Calculated properties

According to r2SCAN+SOC, Zr3Si3Sb8 in P-6, no. 174 has a density of states within about 0.4 eV of the Fermi level of 0.570 states/eV per atom. At the TPSS level, BaSrZr2O6 in Fm-3m, no. 225 shows a volume of 14.7 Å³ per atom.